Benchmark for B2 CsAu

### Debye temperature
| source | value | notes |
|---|---|---|
| expt. | 72 K | CsCl type, from Moessbauer data, at 1 bar, Au-197 Moessbauer |
| LDA | 109 K | calculated |
| PET-OMat-S (machine-learned potential) | 94.26 K | calculated |
| r²SCAN+rVV10 | 110.8 K | calculated |
| GGA-PBE | 104.1 K | calculated |
| r²SCAN | 104 K | calculated |

### Band gap
| source | value | notes |
|---|---|---|
| expt. | 2.5 eV | optical gap, strong excitonic absorption threshold, weaker absorption at lower energies, optical absorption |
| GGA-PBEsol | 0.77 eV | calculated |
| sX-LDA | 0.58 eV | calculated |
| DD-r²SCANH with spin-orbit coupling, on the r²SCAN structure | 1.84 eV | calculated |
| rVV10 | 0.88 eV | calculated |
| B3LYP, on the r²SCAN structure | 1.82 eV | calculated |
| r²SCAN+D4 | 1.29 eV | calculated |
| PBE0 | 1.84 eV | calculated |
| RPBE | 1.44 eV | calculated |
| LAK, on the r²SCAN structure | 1.48 eV | calculated |
| PBE+D3(BJ) | 0.62 eV | calculated |
| GGA-PBE | 1.08 eV | calculated |
| HLE17, on the r²SCAN structure | 1.46 eV | calculated |
| HSE | 1.19 eV | calculated |
| LDA | 0.67 eV | calculated |